We ran DFT (PBE) on Fe₂Pt₂Co₃ (I4/mmm, #139) and found that its net magnetic moment μ is 1.6 μ_B/atom.

When RuCoNi₂ (R3̄m, #166) (using the FeCoNi₂ cell parameters) is calculated with DFT (PBEsol), the net magnetic moment μ is 0.6 μ_B/atom.

When L12 Fe₃Ni is calculated with r2SCAN meta-GGA, the net magnetic moment μ is 2.3 μ_B/atom.

When tetragonal cerium vanadate (I4₁/amd, #141) is calculated with revPBE, the net magnetic moment μ is 0.2 μ_B/atom.